{"formula": "Ca2NiTe4O10Cl2", "sg": "P-1", "xc": "MS-B86bl", "maximum atom-resolved spin moment [μB]": 1.606}
{"formula": "Fe₃Sr₄LiO₁₂", "sg": "Im3̄m, No. 229", "case": "neutral O vacancy (V_O) (next to 1 Fe), 40-atom cell", "xc": "HSE12s", "maximum atom-resolved spin moment [μB]": 3.439}
{"formula": "RhMnCl₆", "sg": "C2, No. 5", "xc": "PBEsol+SOC", "maximum atom-resolved spin moment [μB]": 3.680, "largest magnitude of the atomic orbital moment μL [μB]": 0.008}
{"formula": "ScCo", "sg": "Pm-3m", "xc": "PBEsol+SOC", "maximum atom-resolved spin moment [μB]": 0.262, "largest magnitude of the atomic orbital moment μL [μB]": 0.011}
{"formula": "Cu₅MgO₈", "sg": "I4̄m2, No. 119", "case": "Ag substituting for Cu (Ag_Cu) (4-fold site), 1 in 10", "xc": "DFT (r2SCAN)", "remark": "not the ground state", "maximum atom-resolved spin moment [μB]": 0.968}
{"formula": "IrScBaO₆", "sg": "P312, No. 149", "case": "(112̄0)-oriented surface, 5.3 Å film", "xc": "DFT (PBEsol)", "maximum atom-resolved spin moment [μB]": 0.000}
{"formula": "alpha-SnO", "sg": "P4/nmm, No. 129", "case": "Mo substituting for Sn (Mo_Sn), 1 in 16", "xc": "hybrid DFT (HSE06)", "remark": "doubtful: differences from other cells or methods may come from unequal k-meshes, smearings or other settings", "maximum atom-resolved spin moment [μB]": 2.165}
{"formula": "Ir₂O₂F₃", "case": "film, in (001) orientation,, about 11 Å thick (on the ordered crystal's own axes), with Br for the outermost F", "xc": "DFT (PBEsol)", "remark": "doubtful", "maximum atom-resolved spin moment [μB]": 0.449}
{"formula": "Nb₂VAlO₈", "sg": "Cm, No. 8", "xc": "MVS", "maximum atom-resolved spin moment [μB]": 1.715}
{"formula": "CuNaF₃", "sg": "Pnma, No. 62", "case": "(001)-oriented surface, 10.7 Å film", "xc": "hybrid DFT (HSE06)", "remark": "doubtful: two programs disagree under PBEsol", "maximum atom-resolved spin moment [μB]": 0.835}
{"formula": "Na2MnBr2Cl2", "sg": "Pmm2", "xc": "r²SCANh", "maximum atom-resolved spin moment [μB]": 4.576}
{"formula": "SnMnLi₂Se₄", "sg": "I4̄, No. 82", "xc": "DFT (r2SCAN)", "maximum atom-resolved spin moment [μB]": 4.414}